Computed values

1. InGaZnO4 (R3m) with Se on 11.1% of the Ga sites (1.4×10²¹ cm⁻³), crystal with Ga and Zn in separate layers, periodic array of neutral dopants, at the undoped r2SCAN lattice, site symmetry m, no spin-orbit coupling: r2SCAN (remark: not checked against measurements; another form is close in energy, and other methods may prefer it) calculated mean energy of the majority-spin impurity band in the gap (above the valence band edge) 0.87 eV, calculated bottom of the majority-spin impurity band in the gap (above the valence band edge) 0.82 eV, calculated top of the majority-spin impurity band in the gap (above the valence band edge) 0.90 eV, filling of the majority-spin impurity band in the gap 100 %, share on Se of the majority-spin impurity band in the gap 43 %, share on Se's neighbors of the majority-spin impurity band in the gap 37 %
2. Ge-doped GaP (F-43m, 6.25% of Ga sites substituted, 1.5×10²¹ cm⁻³), non-SOC calculation, ordered array of neutral impurities, host at its undoped r2SCAN lattice constants: TASK on r2SCAN geometries (remark: not checked against measurements; its carriers are neither clearly free nor bound) calculated mean energy of the majority-spin impurity band in the gap (above the valence band edge) 2.23 eV, calculated bottom of the majority-spin impurity band in the gap (above the valence band edge) 1.77 eV, calculated top of the majority-spin impurity band in the gap (above the valence band edge) 2.38 eV, filling of the majority-spin impurity band in the gap 81 %, share on Ge of the majority-spin impurity band in the gap 26 %, share on Ge's neighbors of the majority-spin impurity band in the gap 38 %
3. AlAs (F-43m) with Ge on 6.25% of the Al sites (1.4×10²¹ cm⁻³), periodic array of neutral dopants, at the undoped r2SCAN lattice, no spin-orbit coupling: LAK on r2SCAN geometries (remark: not checked against measurements) calculated mean energy of the majority-spin impurity band in the gap (above the valence band edge) 1.85 eV, calculated bottom of the majority-spin impurity band in the gap (above the valence band edge) 1.58 eV, calculated top of the majority-spin impurity band in the gap (above the valence band edge) 1.95 eV, filling of the majority-spin impurity band in the gap 98 %, share on Ge of the majority-spin impurity band in the gap 30 %, share on Ge's neighbors of the majority-spin impurity band in the gap 45 %
4. Zn2SnO4 (P4122) with 6.25% of the Zn sites occupied by Mo (1.5×10²¹ cm⁻³), neutral dopant in a periodic supercell, site coordinated by 6 O, undoped r2SCAN lattice parameters, without SOC: LAK on r2SCAN geometries (remark: not checked against measurements) calculated mean energy of the majority-spin impurity band in the gap (above the valence band edge) 1.77 eV, calculated bottom of the majority-spin impurity band in the gap (above the valence band edge) 1.58 eV, calculated top of the majority-spin impurity band in the gap (above the valence band edge) 1.91 eV, filling of the majority-spin impurity band in the gap 100 %, share on Mo of the majority-spin impurity band in the gap 78 %, share on Mo's neighbors of the majority-spin impurity band in the gap 13 %
5. HfS2 in space group P-3m1 doped to 3.1×10²⁰ cm⁻³ with As on the S sublattice (1.04% of sites), periodically doped bulk layered solid, neutral dopants, cell held at the pristine r2SCAN+rVV10 size and shape, no spin-orbit interaction: r2SCAN on r2SCAN+rVV10 geometries (remark: not checked against measurements; the valence band edge is ill-defined) calculated mean energy of the majority-spin impurity band in the gap (above the valence band edge) 0.06 eV, calculated bottom of the majority-spin impurity band in the gap (above the valence band edge) -0.01 eV, calculated top of the majority-spin impurity band in the gap (above the valence band edge) 0.17 eV, filling of the majority-spin impurity band in the gap 100 %, share on As of the majority-spin impurity band in the gap 20 %, share on As's neighbors of the majority-spin impurity band in the gap 10 %
6. Zn2SnO4 (P4122) with 3.12% of the Zn atoms replaced by Mo (7.7×10²⁰ cm⁻³), neutral dopant in a periodic supercell, site coordinated by 6 O, undoped r2SCAN lattice parameters, without SOC: TASK on r2SCAN geometries (remark: not checked against measurements) calculated mean energy of the majority-spin impurity band in the gap (above the valence band edge) 1.78 eV, calculated bottom of the majority-spin impurity band in the gap (above the valence band edge) 1.60 eV, calculated top of the majority-spin impurity band in the gap (above the valence band edge) 1.91 eV, filling of the majority-spin impurity band in the gap 100 %, share on Mo of the majority-spin impurity band in the gap 78 %, share on Mo's neighbors of the majority-spin impurity band in the gap 13 %
7. AlN (space group P63mc) doped with 1.3×10²¹ cm⁻³ Pb (2.78% of the Al sublattice), non-SOC calculation, ordered array of neutral impurities, host at its undoped r2SCAN lattice constants: LAK on r2SCAN geometries (remark: not checked against measurements) calculated mean energy of the majority-spin impurity band in the gap (above the valence band edge) 2.73 eV, calculated bottom of the majority-spin impurity band in the gap (above the valence band edge) 2.56 eV, calculated top of the majority-spin impurity band in the gap (above the valence band edge) 2.81 eV, filling of the majority-spin impurity band in the gap 100 %, share on Pb of the majority-spin impurity band in the gap 35 %, share on Pb's neighbors of the majority-spin impurity band in the gap 54 %